{"compound": "Zr(OiPr)4 adsorbed on α-cristobalite SiO2(101) with 4.9 single silanols per nm²", "system": "adsorbed without dissociation, 0.61/nm²", "method": "ωB97M-V//r2SCAN+rVV10", "remark": "the same calculation in r2SCAN+rVV10 missed its lab check; counts from the monomer, though the vapour can be largely dimers; at best metastable, as a reacted form is lower in r2SCAN+rVV10", "E_ads (negative for stable adsorption) [eV]": -1.67}
{"compound": "Ti(C5Me5)(OMe)3 adsorbed on hydroxylated α-Al2O3(0001), with 15.3 bridging OH per nm²", "system": "adsorbed without dissociation, 0.73/nm²", "method": "RPBE-D3//r2SCAN+rVV10", "remark": "not checked against measurements", "E_ads (negative for stable adsorption) [eV]": -1.17}
{"compound": "Al(N(CH3)2)I2 on the Al/Sc-terminated Al3Sc(111) surface", "method": "RPBE//rev-vdW-DF2", "remark": "the same calculation in rev-vdW-DF2 missed its lab check", "adsorption energy (negative values indicate binding) [eV]": -0.96, "formation energy (reference states: Al(s), CH4(g), NH3(g), HI(g), H2(g)) [eV]": -0.76}
{"compound": "CH3I adsorbed on Si-terminated TaSi2(10-12)", "method": "rev-vdW-DF2", "remark": "this method missed its lab check", "adsorption energy (negative values indicate binding) [eV]": -0.60, "formation energy E_f with respect to gaseous CH4, HI and H2 [eV]": 0.06}